{"formula": "amorphous form of InGaZnO4", "case": "11 non-hydroxyl O atoms (those within 4 Å of the defect) at interstitial H (charge -1; as a hydroxyl; nearest metals Ga at 2.3 Å, In at 2.8 Å, In at 2.9 Å, In at 3.2 Å and In at 3.3 Å)", "xc": "r²SCAN", "remark": "not checked against measurements; a learned potential made the glass; it may ionize in a larger cell; metals trap two of the electrons, and in HSE06 such forms are almost never as stable as charge +1; without the cell's charged background, about 0.2 eV higher per unit of positive charge", "mean O 1s binding energy shift in the initial-state approximation, relative to the same atoms without the defect [eV]": -0.23}